Crystal & Space group & System & Theory & Result \\
\hline
scheelite ThGeO$_4$ & - & - & HSE06 hybrid DFT & magnetic moment per atom 0.0 Bohr magnetons per atom \\
ordered Ga$_{0.875}$Al$_{0.125}$P & F$\bar{4}$3m, no. 216 & $\mathrm{Si_{Ga}}$ center & the study of a defect in HSE06 (with r2SCAN's lattice and size correction) & HSE06 donor ionization energy 0.13 eV; deepest defect level from the nearest band edge (HSE06) 0.13 eV \\
(110) TiVN surface & P4/nmm, no. 129 & - & r2SCAN meta-GGA & surface energy per unit area 2.2 J m-2 \\
Rb$_2$K$_2$OI$_2$ & I4/mmm, no. 139 & - & r2SCAN+rVV10 & D$_{calc}$ 3.43 g/cm3; energy above the convex hull of competing phases -10 meV/atom; cohesion energy 2.85 eV atom⁻¹ \\
double perovskite Ba$_2$NiWO$_6$ & - & - & r2SCAN+U+rVV10 & rigidity modulus 81 GPa; modulus of elasticity in tension 206 GPa \\
orthorhombic LaTiO3 & Pnma & (121) surface & r2SCAN+rVV10 & surface energy per unit area 1.4 J m-2 \\
(0001) Pd$_7$Ag$_6$ surface & R$\bar{3}$m, no. 166 & - & RPBE & RPBE adsorption energy of O 1.65 eV \\
TiTaN & P4/nmm, no. 129 & rich: N & r2SCAN meta-GGA & surface energy of the most stable facet and termination in the N-rich limit 1.36 J m-2; WF of the most easily formed facet in its most stable termination at the nitrogen-rich chemical potential limit 2.47 eV \\